formula, space group, theory, R(450 nm) [%], R(550 nm) [%], R(633 nm) [%], R(650 nm) [%]
Y-Co-Pd-Al compound Y2CoPdAl4, Amm2, r2SCAN, 54, 52, 55, 56
TmSnGe (thulium tin germanide), Cmcm, r2SCAN, 50, 50, 56, 56
cubic Laves phase TmPt2, -, r2SCAN, 67, 61, 47, 46
Ta5Ru4Rh, P4/mmm, r2SCAN, 54, 54, 52, 52